Within DFT (PBEsol), Ar replacing W at a ⟨100⟩ dislocation of edge character in W (Im-3m) (b = ⟨100⟩, ξ ∥ ⟨011⟩, (011) glide plane, defect repeated periodically every 8.9 Å along the line) is found to have a dNN(Ar) at the dislocation core of 2.51 Å, a q_Löwdin(Ar) at the dislocation core of 0.33 e, a distance of the lowest-energy site from the dislocation core centre of 1.5 Å and an excess Voronoi volume of its most stable site in the clean dislocation core of 24.5 %.